Calculated properties

r2SCAN predicts that interstitial germanium atom at a pure-edge Lomer dislocation in Si [Fd-3m] (Burgers vector 1/2⟨110⟩, line along ⟨110⟩, glide plane (001), core structure: 5/7 ring, one defect per 15.4 Å of line) (remark: this method missed its lab check; the crystal between the cell's cores is strongly sheared) has a defect–dislocation binding energy at midgap E_F, q = 0 at the core and q = +2 in the bulk, positive for attraction of 2.42 eV, a segregation energy to the dislocation for charge state 0, sign chosen so that positive means attraction of 2.48 eV and a segregation energy to the dislocation for charge state -1, sign chosen so that positive means attraction of 2.88 eV.

DD-r²SCAN predicts that S on O's site next to a vacancy of Si in α-quartz SiO2 [P3221] (in its lowest form at each charge) (remark: depends on the cell's size; not checked against measurements) has a relaxation volume in charge state 0 of -16.8 Å3, a slope of the defect formation energy versus biaxial strain in the (001) plane (tensile positive) for charge state 0 of -19 meV/%, a lowest slope of formation energy vs. tensile strain among defect orientations, uniaxial stress along [100], charge 0 of -84 meV/% and a strain derivative of the defect formation energy for uniaxial stress along [100] (tensile strain positive), charge state 0, maximum over defect orientations of 30 meV/%.

HSE06 gives a Ga dangling bond (backed by three N) with Mg in place of the Ga near the interface of Al2O3 on Al0.25Ga0.75N(0001) (depth 0.8 Å in the Al0.25Ga0.75N, Ga-polar (0001) face against Al2O3, interface 1) (remark: one site in one model; shallow levels aren't counted) a stable charge state across the Al0.25Ga0.75N band gap of 0.00 e.

HSE06 gives a defect pair of C at the Al position and C at the O position in α-Al2O3 [R-3c] (charge 0, spin 1/2, about C1 symmetry, nucleus: C with 1 C at 1.34 Å and 2 O at 1.36 to 1.37 Å, part of the defect, 1.34 Å from the atom with the most spin) an isotropic ¹³C hyperfine coupling constant of -38.5 MHz, a dipolar part of the ¹³C hyperfine interaction, (A∥ − A_iso)/2 of -4.36 MHz, an atomic spin population (Voronoi partitioning) of 0.004 electrons, a PAW-sphere s spin population of the atom of -0.006 electrons and an atomic p spin population ρ_p (PAW sphere) of -0.017 electrons.

DD-PBE0 on HSE06 geometries gives a defect pair of Ca at the Ga position and Mg at the Ga position in wurtzite GaN [P6_3mc] (charge -1, spin 1/2, about Cs symmetry, nucleus: Ca with 4 N at 2.21 to 2.26 Å, part of the defect, 2.23 Å from the atom with the most spin) a ⁴³Ca quadrupolar coupling constant C_Q of -2.94 MHz and an atomic spin population (Voronoi partitioning) of 0.046 electrons.

r²SCAN on r²SCAN+rVV10 geometries predicts that reacted H2Se (split into HSe (on Ta) and H (on N)) on clean c-TaN(100) with a distorted structure (adsorbate coverage of 0.65 per nm²) (remark: the thin slab distorts; the surface is metastable, as it has a lower form; other products may be lower) has an electron work function (EWF) with adsorbate of 3.60 eV.

rev-vdW-DF2 gives the reaction Mo((CH3)3CN)2(N(CH3)2)2* → Mo((CH3)3CN)2(CH3NCH2)(N(CH3)2)* + H* on Si-terminated tetragonal MoSi2(112) precovered with 19.4 Mo per nm² (1.65 nm² cell) (remark: this method missed its lab check on clean surfaces' barriers; only an estimate, as no saddle converged) a transition-state level on the energy profile, with the gas-phase reactant as zero of -5.79 eV.

TASK on r²SCAN geometries gives substitutionally Al-doped MgZnO2 (Pmc21, 12.5% of Zn sites, 2.6×10²¹ cm⁻³) (long-range-ordered alloy, regularly spaced neutral dopants, constrained to the pristine r2SCAN cell, no SO coupling) (remark: the same calculation in HSE06 missed its lab check) a BM shift (undoped host, RBA, same electron density n) of 1.508 eV, an optical effective mass of the undoped host in the rigid-band approximation at the same electron concentration of 0.599 m0 and a bare plasma frequency ω_p of the pristine host under rigid-band n-type doping to the same carrier density of 2.47 eV.

HSE06 predicts that C on O's site next to F on O's site in HfZrO4 [Pc] (polar orthorhombic phase, Hf and Zr in alternate (001) planes, charge -2, spin 1/2, on the O site with 1 Hf and 2 Zr at a mean 2.11 Å and the O site with 2 Hf and 2 Zr at a mean 2.19 Å, about C1 symmetry, nucleus: Hf with 7 O at 2.05 to 2.26 Å, 3.23 Å from the atom with the most spin) has an atomic spin population (Voronoi partitioning) of 0.076 electrons, an atomic p spin population ρ_p (PAW sphere) of 0.001 electrons and a d contribution to the site's PAW-sphere spin magnetisation of 0.061 electrons.

r²SCAN with half a core hole predicts that an O atom (neighbours Ga at 1.85 Å (which has 4 O), Ga at 1.89 Å (4 O), Zn at 2.03 Å (4 O); 2.53 Å from the defect) at an O vacancy (charge +2; the missing O was bonded to 1 In, 1 Ga and 1 Zn; nearest metals Zn at 2.4 Å, In at 2.5 Å, Ga at 2.7 Å, Zn at 3.0 Å and In at 3.2 Å) in amorphous InGaZnO4 with a low mass density of 5.53 g cm⁻³ (remark: such values missed their lab check; a learned potential made the glass) has a defect-induced shift of the same atom's O K-edge onset of 0.11 eV and a centre-of-gravity shift of the O K-edge absorption spectrum with respect to the same atom in the defect-free cell of -0.26 eV.

rev-vdW-DF2 predicts that the reaction AlCl3* + NiCl2* → AlCl4* + NiCl* on Al-terminated Ni2Al3(10-11) has a breaking Ni-Cl bond distance at the TS of 2.97 Å, a length of the forming Al-Cl bond in the transition state of 3.58 Å, a TS imaginary mode frequency with a frozen slab (absolute value) of 78 1/cm, a net atomic Bader charges summed over the adsorbate in the transition state of -4.12 e and a ΔE_ZPE‡ for the forward reaction of -0.01 eV.

r2SCAN predicts that a Ga dangling bond (backed by three N) with added F near the interface of SiO2 on the polar faces of GaN (0.7 Å into the GaN from interface 1, the Ga face, (0001), of GaN against SiO2) (remark: one site in one model; the site was built around H, so may be tight; a lower structure may be missing; not checked against measurements) has a F dissociation energy to an interstitial site 4.9 Å into GaN, E_F at E_V of GaN (positive if bound) of 3.44 eV.

r2SCAN predicts that W at the coincidence interface of Cu(111) with Ru(0001) (one solute atom per 0.72 nm², matched at 13:12 surface cells, rotated by 16.1°, Ru strained by -2.7% and -2.7%) (remark: this method missed its lab check; an idealized interface, with no sites tried inside the Ru; the conductor would break within itself first) has a Δ(2γ_int) per solute atom in the Rice-Wang model, solute on the Ru fracture surface (negative = embrittling) of 1.00 eV and a change in work of separation per unit area (solute on the Ru fracture surface) of 0.22 J/m2.

transition-state theory on HSE06-D3(BJ)//r²SCAN+rVV10 gives the etch step (*Ge)2GeF2 + HCl(g) → (*Ge)GeClF2 + *GeH (HCl breaking the Ge-Ge back bond; once the site has reacted with 1 F2) on Ge(111):F with one F per top Ge (lateral cell area of 1.25 nm²) (remark: r2SCAN+rVV10 missed its lab check on barriers; an adsorbed atom starts beneath the surface; other bonds change too) a log10 of the rate of passing over the activation barrier in s⁻¹ per available site, gas reactant at 1 Torr, 25 °C of -15.3, a log10 of the rate of passing over the activation barrier in s⁻¹ per available site, gas reactant at 1 Torr, 250 °C of -7.2, a log10 of the rate of passing over the activation barrier in s⁻¹ per available site, gas reactant at 1 Torr, 600 °C of -2.7, a log10(k/s⁻¹) from the adsorbed state at 25 °C of -8.6 and a log10(k/s⁻¹) from the adsorbed state at 250 °C of 0.6.

r²SCAN+rVV10 predicts that perovskite-phase SrZrO3 ((001)-oriented film under 0% biaxial strain, Pnma phase, pseudocubic axes with a ≤ b) (remark: this method missed its lab check; r2SCAN+rVV10 missed a lab check of how strain shifts anatase's soft mode) has a ratio of the soft-mode dielectric strength to the ionic permittivity along a of 0.22 and a c-axis soft-mode contribution normalized to the c-axis ionic dielectric constant of 0.21.

HISS gives a defect pair of In at the Zn position and a H interstitial in zincite (ZnO) (M_tot = 1 μ_B at q = +1, M_tot = 0 μ_B at q = 0, metastable state at q = +1) (remark: one charge is never the lowest (negative U); the pair isn't bound at some charges; such values missed their lab check) a structural relaxation energy of the q = +1 state from the atomic positions of the q = 0 state of 1.05 eV, an electron–phonon coupling strength (Huang–Rhys factor) in charge state +1, from the geometry of charge state 0 of 31, an effective vibrational energy ħΩ of the charge +1 state along the +1/0 configuration coordinate of 30 meV, a structural relaxation energy of the q = 0 state from the atomic positions of the q = +1 state of 1.36 eV, an electron–phonon coupling strength (Huang–Rhys factor) in charge state 0, from the geometry of charge state +1 of 32 and an effective vibrational energy ħΩ of the charge 0 state along the +1/0 configuration coordinate of 39 meV.

r2SCAN gives a defect pair of Al at the La position and Hf at the La position in A-La2O3 (charge state -1, C1 symmetry) a ⟨d(Al–O)⟩ over 4 O neighbors of the defect Al of 1.792 Å and a total spin moment m_spin of 0 μ_B.

ωB97M-V/C-PCM//B3LYP-D4 predicts that the aqueous cleavage of the Si-O bond of Si(CH3)2-O in the ring Si(CH3)2O(SiH2O) (a cluster model of a low-k organosilicate) by acid hydrolysis with H3O⁺ (3 further explicit waters, etchant at 1 mol/L, an alternative to the lowest path found, direct path with no adduct) (remark: this method missed its lab check; probably too high, as the hydronium must stay beside the bond) has a Gibbs energy of activation at 25 °C taken as the largest increase from the reactants or any preceding minimum of 57.8 kJ mol⁻¹.

RPBE-D3//r²SCAN+rVV10 gives NO adsorbed on chlorinated rutile TiO2(110) with 2.6 terminal and 2.6 bridging Cl per nm² (molecular adsorption, coverage 0.87 nm⁻²) (remark: not checked against measurements; depends on the slab's thickness) an adsorbate binding energy E_b (more negative = stronger binding) of -0.34 eV.

PBEsol on HSE06 geometries predicts that a defect pair of Ca at the Hf position and Nb at the Hf position in m-HfO2 (spin-1/2 center with charge 0 and roughly C1 symmetry) (remark: this charge is never the stable one) has a total calcium spin population of 0.00 electrons, a total hafnium spin population of -0.04 electrons, a total niobium spin population of 0.00 electrons and a total oxygen spin population of 1.04 electrons.

PBEsol + non-self-consistent spin-orbit coupling on rescaled r²SCAN geometries gives a free-standing 0.64 nm thick (110) film of AuAl2 [Fm-3m] (3 atomic layers, 300 K, current along [001]) (remark: not checked against measurements) a conductance per unit width in the ballistic limit of 6.10 G₀/nm, a ballistic Landauer conductance per cross-sectional area G/A of 0.743 ×10¹⁵ S/m², a specific ballistic conductance (G/A) divided by its bulk value of 1.12 and a CRTA conductivity divided by the bulk value at identical τ of 0.815.

r²SCAN+rVV10 + harmonic transition-state theory on rescaled r²SCAN geometries and vibrations gives H migration by the interstitial mechanism in Ti5Si3 [P63/mcm] (no tunneling, in the slowest direction, within the (001) plane) (remark: not checked against measurements) a log10 of the diffusion coefficient in m²/s at 100 °C of -26.5, a log10 of the diffusion coefficient in m²/s at 400 °C of -17.2, a log10 of the diffusion coefficient in m²/s at 800 °C of -12.9, an activation energy for diffusion from the Arrhenius slope at 400 °C of 1.54 eV and a log10 of the diffusion pre-exponential factor D_0 (m²/s) at 400 °C of -5.6.

LAK on r²SCAN geometries predicts that Ca-doped InP (F-43m, 3.1×10²⁰ cm⁻³, 1.56% of In sites substituted) (neutral dopants in a periodic supercell, lattice constants fixed at the undoped r2SCAN+rVV10 values, without SOC) (remark: not checked against measurements) has a valence band maximum relative to the Fermi level in the undoped crystal with the same hole density and a uniform neutralising background of 0.105 eV.

r2SCAN gives interstitial H (charge -1) in a-InGaZnO (In:Ga:Zn = 3:1:2) (remark: not checked against measurements; a learned potential made the glass; with the core hole its sign may differ; some sites aren't minima in HSE06; some sites include a lasting rearrangement of the glass; most sites probably have a lower form) an initial-state O 1s ΔBE scatter (1σ) among 28 sites, each averaged over O within 4 Å of the defect, relative to the same atoms without the defect of 0.07 eV.